First-principles data

LaO6Ru2Sc [C2/m]; MACE-MPA-0 (machine-learned potential) (remark: without LO-TO splitting); highest phonon wavenumber at q = 0 (without LO–TO splitting) 860 cm-1
C8H10N2O3 [Cc], under 8 GPa; PET-OMat-S+D3(BJ) (machine-learned potential) (remark: without LO-TO splitting); highest phonon wavenumber at q = 0 (without LO–TO splitting) 3344 cm-1
AlAs2In2N [P-3m1]; PET-OMAD-S (machine-learned potential) (remark: without LO-TO splitting); highest phonon wavenumber at q = 0 (without LO–TO splitting) 238 cm-1
AsIn4NP2 [Pm]; PBEsol (remark: without LO-TO splitting); highest phonon wavenumber at q = 0 (without LO–TO splitting) 484 cm-1
hcp Hf [P63/mmc]; LDA (remark: without LO-TO splitting); highest phonon wavenumber at q = 0 (without LO–TO splitting) 111 cm-1
C5H5BrNO4Re [P-1], under 1 GPa; r²SCAN+D3(BJ) (remark: without LO-TO splitting); highest phonon wavenumber at q = 0 (without LO–TO splitting) 3362 cm-1
Ge7SSe5Te [R3m]; PET-OMAD-S (machine-learned potential) (remark: without LO-TO splitting); highest phonon wavenumber at q = 0 (without LO–TO splitting) 240 cm-1
Fe8Pd3Pt2Ni3 [Amm2]; SevenNet-0 (machine-learned potential) (remark: without LO-TO splitting); highest phonon wavenumber at q = 0 (without LO–TO splitting) 310 cm-1